When BaYAu2Ge2 in P-3m1 is calculated with DFT (r2SCAN), the electronic density of states N(EF) with SO coupling is 0.62 per eV per atom. When Magnéli phase Ti6O11 is calculated with r2SCAN+U, the conduction-band density-of-states effective mass is 4.6 m_e, the effective density of states for electrons at T = 300 K is 2.5e+20 cm^-3, the ΔE to next CB (same spin) is 0.00 eV, the mh is 3.6 m_e, the density of states effective mass of holes is 6.0 m_e and the effective valence band density of states (300 K) is 3.7e+20 cm^-3. We ran DFT (r2SCAN) on ScCrZn4 in F-43m and found that its unscreened free-electron (Drude) plasma energy is 3.00 eV, its energy of the lowest plasmon mode is 13.67 eV, its αs (opaque sample) is 44 %, its daylight transmittance of a 10 nm film is 19 % and its absorptive part ε2 of the interband dielectric function averaged from 800 to 2500 nm is 26. When triclinic C32H26N2O2S4 in P-1 is calculated with r2SCAN+rVV10, the V/N is 10.0 Å3/atom. When monoclinic NaIn(SeO4)2 in C2/m is calculated with DFT (r2SCAN), the hole mass along the b-axis is 1.7 m_e, the hole effective mass at 20° from [10−1] is 2.5 m_e and the hole effective mass at 12° from [101] is 17 m_e. When orthorhombic HfTa2Si in Cmcm is calculated with DFT (r2SCAN), the calculated bandgap energy is 0.00 eV. We ran hybrid DFT (HSE06) on orthorhombic CsK2CuO2 in Pnnm and found that its calculated bandgap energy is 3.03 eV. We ran DFT (r2SCAN) on monoclinic Ni4GeB in C2/c and found that its 450 nm reflectance is 44 %, its 550 nm reflectance is 56 %, its 633 nm reflectance is 60 % and its 650 nm reflectance is 61 %.